Calculated properties

When AuBaSi$_3$ in No. 107 is calculated with HSE06, the density of states within about 0.2 eV of the Fermi level is 0.189 states/eV per atom.

When Co$_2$GaGe in No. 225 is calculated with PBEsol+SOC, the density of states within about 0.2 eV of the Fermi level is 0.408 states/eV per atom, the largest spin moment on one atom is 0.633 μB and the largest orbital moment on one atom, in size is 0.027 μB.

We ran r2SCAN+SOC on AlGeV$_6$ in No. 200 and found that its density of states within about 0.2 eV of the Fermi level is 1.198 states/eV per atom, its largest spin moment on one atom is 0.348 μB and its largest orbital moment on one atom, in size is 0.006 μB.

When AlCoCuW in No. 99 is calculated with PBEsol, the density of states within about 0.2 eV of the Fermi level is 0.570 states/eV per atom, the mean Fermi velocity is 3.479 10⁵ m/s, the shear modulus (Hill average) is 92.28 GPa, the Young's modulus (Hill average) is 242.5 GPa, the Drude plasma energy (mean over directions) is 4.156 eV and the Drude plasma energy (in the basal plane) is 3.934 eV.

We ran PBEsol+SOC on AgIn$_5$Y in No. 123 and found that its density of states within about 0.2 eV of the Fermi level is 0.451 states/eV per atom.

We ran r2SCAN on Hf$_2$InNb$_2$ in No. 139 and found that its density of states within about 0.2 eV of the Fermi level is 0.838 states/eV per atom, its Drude plasma energy (mean over directions) is 4.763 eV, its Drude plasma energy (in the basal plane) is 5.619 eV, its Drude plasma energy (along c) is 2.221 eV, its resistivity times mean free path, ρλ (mean over directions) is 10.51 10⁻¹⁶ Ω m² and its resistivity times mean free path, ρλ (in the basal plane) is 7.610 10⁻¹⁶ Ω m².

We ran r2SCAN on Co$_3$Ta$_4$ in No. 191 and found that its density of states within about 0.2 eV of the Fermi level is 0.874 states/eV per atom.

We ran r2SCAN on Au$_4$GaIn$_2$Sr$_2$Zn in No. 21 and found that its density of states within about 0.2 eV of the Fermi level is 0.442 states/eV per atom, its shear modulus (Hill average) is 12.91 GPa, its Young's modulus (Hill average) is 36.51 GPa, its Poisson's ratio (Hill average) is 0.414, its longitudinal speed of sound in a polycrystal is 3.037 km/s and its transverse speed of sound in a polycrystal is 1.166 km/s.

We ran LDA on CaCu2O3 in Cmmm and found that its density of states within about 0.2 eV of the Fermi level is 0.331 states/eV per atom.

We ran PBEsol on Mg$_2$ScSn in No. 123 (at p = 2 GPa) and found that its density of states within about 0.2 eV of the Fermi level is 0.367 states/eV per atom and its mean Fermi velocity is 6.445 10⁵ m/s.

We ran PBEsol on NbPt$_2$ in No. 139 and found that its density of states within about 0.2 eV of the Fermi level is 0.480 states/eV per atom, its mean Fermi velocity is 4.661 10⁵ m/s, its shear modulus (Hill average) is 70.15 GPa, its Young's modulus (Hill average) is 193.2 GPa, its elastic constant C11 is 303.3 GPa and its elastic constant C12 is 283.3 GPa.

We ran r2SCAN on beta-zirconium monosilicide (uniaxial strain ε = +2.4% along [010]) and found that its density of states within about 0.2 eV of the Fermi level is 0.275 states/eV per atom, its mean Fermi velocity is 5.315 10⁵ m/s, its energy relative to the unstrained cell is 9.231 meV/atom and its uniaxial stress, positive in tension is 6.845 GPa.

We ran rMS-RPBEl on TiNi2B2 in I4/mmm and found that its density of states within about 0.2 eV of the Fermi level is 0.551 states/eV per atom.

We ran OFR2 on ordered Ba$_{0.2}$Sr$_{0.8}$ in No. 166 and found that its density of states within about 0.2 eV of the Fermi level is 1.412 states/eV per atom.

We ran PBEsol+U+SOC on AgLu$_2$Pd in No. 123 (keeping the Y$_2$PdAg lattice) and found that its density of states within about 0.2 eV of the Fermi level is 0.663 states/eV per atom.

When Hf3PtCu2 in P4/mmm is calculated with r2SCAN, the density of states within about 0.2 eV of the Fermi level is 0.879 states/eV per atom, the Drude plasma energy (mean over directions) is 3.820 eV, the Drude plasma energy (in the basal plane) is 4.138 eV, the Drude plasma energy (along c) is 3.087 eV, the resistivity times mean free path, ρλ (mean over directions) is 11.77 10⁻¹⁶ Ω m² and the resistivity times mean free path, ρλ (in the basal plane) is 10.54 10⁻¹⁶ Ω m².